DFT results

scalar-relativistic r²SCAN gives the B + Ge system (two neutral atoms in free space) (lowest state found, positive when the dipole vector (− to +) points toward Ge) a μ(R = 0.35 Å) of 3.35 D, a μ(R = 0.4 Å) of 2.14 D, a μ(R = 0.45 Å) of 0.66 D, a μ(R = 0.5 Å) of 0.55 D, a μ(R = 0.6 Å) of 0.75 D and a μ(R = 0.7 Å) of 0.91 D.
transition-state theory on HSE06-D3(BJ)//r²SCAN+rVV10 gives the reaction H(g) + CH3* → CH2* + H2(g) (abstraction by a radical) at a surface C atom on otherwise H-terminated diamond (111) surface (neighbouring C capped by H, 0.88 nm² simulation cell) (remark: r2SCAN+rVV10 missed its lab check on barriers) a lg(r/s⁻¹) per free surface site, gas → TS, 1 Torr, 700 °C of 3.5, a lg(r/s⁻¹) per free surface site, gas → TS, 1 Torr, 900 °C of 3.8 and a lg(r/s⁻¹) per free surface site, gas → TS, 1 Torr, 1100 °C of 4.0.
r²SCAN+rVV10 gives one Ar atom on free-standing graphene with a divacancy whose 4 rim atoms are replaced by N (at the vdW adsorption minimum) an absolute height relative to the sheet midplane of 2.83 Å, a lateral offset from the center of the defect of 0.42 Å, an Ar Bader charge of 0.00 e, a nearest-neighbor distance from guest Ar to sheet N of 3.41 Å, a nearest-neighbor distance from guest Ar to sheet C of 3.66 Å and a largest sheet-atom displacement of 0.01 Å.
r²SCAN+rVV10//rev-vdW-DF2 predicts that CH3CHCH2 on the Mo/Si-terminated (110) surface of tetragonal MoSi2 (remark: the same calculation in rev-vdW-DF2 missed its lab check on binding energies) has a Gibbs adsorption energy within the harmonic approximation at 200 °C and 10 Pa of -0.07 eV, a Gibbs adsorption energy within the harmonic approximation at 300 °C and 10 Pa of 0.22 eV and a Gibbs adsorption energy within the harmonic approximation at 400 °C and 10 Pa of 0.50 eV.
rev-vdW-DF2 predicts that Hf(NMe2)4* on bare W(110) (molecularly adsorbed at 0.88 per nm²) (remark: the same calculation in r2SCAN+rVV10 missed its lab check; at best metastable, as a reacted form is lower in r2SCAN+rVV10) has an E_ads (negative for stable adsorption) of -3.47 eV.
r²SCAN ΔSCF on r²SCAN+rVV10 geometries gives a surface Ga atom (bonded to 4 O, and to N of the adsorbate; 1.8 Å below the adsorbate-free surface's top heavy atom) beside the adsorbed product of the step OH* + aniline → NHPh* + H2O on hydroxylated β-Ga2O3(010) at a terminal OH coverage of 5.8 nm⁻² and a bridging OH coverage of 5.8 nm⁻² (adsorbed at an areal density of 0.73/nm²) (remark: its lab check passed, but had no case like this; its calibration, in a metal, may not carry over; the product may have lower forms) a binding energy E_b of the gallium 2p3/2 level with respect to the vacuum level of the surface without adsorbates (calibrated to one measured line) of 1122.22 eV.
ωB97X-D3(BJ) gives the gas-phase reaction Al(CH3CH(CH3)O)(CH3)2 + SiF(OH)(OSiH3)2 → Al(OSiF(OSiH3)2)(CH3)2 + CH3CH(CH3)OH (second reactant: a molecular model of a silanol beside a fluoride; surface modeled: silica) (remark: the new group bends back onto the metal, which a surface may not allow) a length of the newly formed Al–O bond in the first product of 1.73 Å, a Mayer bond order of the first product's new aluminum–oxygen bond of 0.98 and a partial atomic charge (Hirshfeld) on Al in product 1 of 0.57 e.
transition-state theory on r²SCAN+rVV10 gives the reaction O-H* + MoCl5 → O-MoCl4* + HCl at a full inhibitor layer of (dimethylamino)trimethylsilane (bound by SiMe3(NMe2) + H* → SiC3H9* + C2H7N; 2.0 per nm²) on β-Si3N4(0001) slab carrying 6.0 OH and 6.0 NH surface groups per nm² (1.50 nm² supercell, gas pressure 10 Pa) (remark: not checked against measurements; from a constrained structure, not a true saddle; the slab has a lower form; with estimated vibrations) a log10(net TOF / s⁻¹) at 250 °C, without competing reactions of -13.8, a log10(net TOF / s⁻¹) at 400 °C, without competing reactions of -10.8 and a log10(net TOF / s⁻¹) at 550 °C, without competing reactions of -8.9.
r²SCAN+rVV10 predicts that Sn(NMe2)4 adsorbed on AlN(0001), with NH2 on three in four of the top Al atoms and NH3 on the rest (molecularly adsorbed at 1.00 per nm²) (remark: the slab has an unscreened polarization field) has a surface distortion energy of 0.02 eV, an adsorbate contribution to the deformation energy of 0.03 eV, an adsorbate-surface interaction energy relative to the deformed fragments of -0.76 eV and an adsorption energy contribution from nonlocal vdW correlation of -0.54 eV.
ωB97M(2)//PBE0-D3(BJ) gives gaseous Ni(thd)2 (thd: 2,2,6,6-tetramethyl-3,5-heptanedionato) (remark: a ground state's spin is unsure) a singlet → triplet spin-state energy ΔE of 52.4 kJ mol⁻¹.
optB88-vdW//rev-vdW-DF2 gives SiHOCH(CH2N(CH3)2)(CH3) adsorbed on Ni/Si-terminated NiSi(010) (axes b < a < c) (remark: the same calculation in rev-vdW-DF2 missed its lab check) an E_f vs. CH4(g), NH3(g), H2O(g), SiH4(g) and H2(g) of 1.85 eV.
optB88-vdW on rev-vdW-DF2 geometries predicts that an ordered monolayer of the silanetriol C4H12O3Si (O-H* + R-Si(OH)3 → O-Si(OH)2R* + H2O, R = butyl) on SiO2(0001) (α-quartz, 9.7 geminal SiOH/nm²) (remark: this kind of calculation missed its lab check; the silanes aren't cross-linked; at one density or more, includes a rearrangement of the surface) has an energetically most favourable coverage on a per-molecule basis, of 3.25 and 4.87 of 4.87 molecules/nm².
r²SCAN+rVV10 gives calcium- and hafnium-codoped wurtzite Al0.67Sc0.33N, with 8.33% and 8.33% of cation sites occupied, respectively (fully relaxed, single Al24Sc16Hf4Ca4N48 SQS) (remark: this method missed its lab check; functionals disagree widely) a piezoelectric coupling coefficient k_t^2 of 33.1 %.
ωB97M-V//ωB97X-D3(BJ) predicts that the ionizing electron–Co(CO)2 collision in the gas phase that yields the Co(CO) cation, a neutral CO fragment and 2 free electrons (remark: not checked against measurements; unsure, as CCSD(T) disagrees) has a thermochemical threshold at 0 K of 8.21 eV.
DFT (r2SCAN) gives H at an interstitial site in amorphous In-Ga-Zn oxide (In:Ga:Zn = 3:1:2 at. ratio) (q = +1, hydroxyl site: O coordinated by In (2.14 Å), In (2.31 Å), In (2.46 Å), next O 2.04 Å away from H) (remark: a learned potential made the glass; this method's wavenumbers just missed their lab check) an O-H stretching vibration wavenumber without anharmonic correction of 3514 cm^-1, a R_O-H of 0.977 Å and a Bader charge on H of 0.59 e.
DFT (r2SCAN) predicts that interstitial H near the interface of SiO2 on Si(111) (2.0 Å into the amorphous SiO2 from interface 2, bonded to 1 O at charge +1, bonded to 1 H at charge -1, Fermi level at the VBM of Si, against H2 molecules) (remark: one site in one model; the defect moves or rebonds away from this site; not checked against measurements) has a defect formation energy in charge state 0 of 1.20 eV and a defect formation energy in charge state -1 of 1.96 eV.